Calculated properties

| Formula | Symmetry | Functional | Result |
|---|---|---|---|
| orthorhombic Na5MnI8 | Cmmm, orthorhombic | r²SCAN+U+rVV10 | volume per atom 35.3 Å^3/atom |
| BaBi2F12 | P1 | r²SCAN+rVV10 shifted to the HSE06 gap | long-wavelength limit of the optical refractive index n_∞ 1.58; high-frequency dielectric constant 2.51; refractive index at 589 nm 1.61; birefringence in the long-wavelength limit 0.033; birefringence at 589 nm 0.036; Abbe number 37 |
| monoclinic Rb6AlSb3 | P21/m, monoclinic | r²SCAN+rVV10 | Al-site V_zz 4.41 ×10²¹ V/m²; EFG asymmetry parameter η at the Al site 0.19; magnitude of the Al quadrupole coupling constant 15.6 MHz; highest zero-field quadrupole resonance frequency of the Al nuclei 4.66 MHz |
| Na3LaSc2Se6 | C2/m | r²SCAN+rVV10 | effective mass of electrons 0.75 mₑ |
| low-temperature argyrodite Li6AsS5I | - | r2SCAN meta-GGA | effective hole mass parallel to b 1.6 mₑ; hole mass 9° off the a-axis 1.7 mₑ; effective hole mass along a direction tilted 9° from the normal to the a–b plane 2.9 mₑ |
| tetragonal MgNbIr2 | P4/mmm, tetragonal | r2SCAN meta-GGA | mean Mg Bader volume 5.0 Å³; mean Nb Bader volume 11.8 Å³; mean Ir Bader volume 22.7 Å³ |
| hexagonal La2MnAl3 | P63/mmc, hexagonal | r2SCAN meta-GGA | max. atomic-sphere spin moment m_s 3.94 μB; energy difference E_non-AM − E_AM between the most stable non-altermagnetic and altermagnetic orders -115 meV per magnetic atom |
| triclinic C12H10F3N3O | P-1, triclinic | r²SCAN+rVV10 shifted to the HSE06 gap | long-wavelength limit of the optical refractive index n_∞ 1.68; high-frequency dielectric constant 2.82; refractive index at 589 nm 1.71; birefringence in the long-wavelength limit 0.194; birefringence at 589 nm 0.221; Abbe number 27 |
| triclinic C6H12N2O5S | P-1, triclinic | r²SCAN+rVV10 | energy above the convex hull 134 meV/atom; cohesive energy (E_coh) 4.44 eV/atom; theoretical density 1.74 g/cm^3 |
| orthorhombic LaCu3 | Pnma, orthorhombic | r2SCAN meta-GGA | 5d orbital population per La atom (occupied states) 2.5; E_F-referenced center of mass of the occupied La 5d partial DOS -2.54 eV; 4f orbital population per La atom (occupied states) 0.2; E_F-referenced center of mass of the occupied La 4f partial DOS -2.07 eV; 3d orbital population per Cu atom (occupied states) 9.7; E_F-referenced center of mass of the occupied Cu 3d partial DOS -3.19 eV |
| monoclinic RbCu(SeO4)2 | C2/m, monoclinic | r2SCAN meta-GGA | volume per atom 15.4 Å^3/atom |
| monoclinic Fe2Co3Pt2 | C2/m, monoclinic | r2SCAN meta-GGA | E_form -0.12 eV/atom |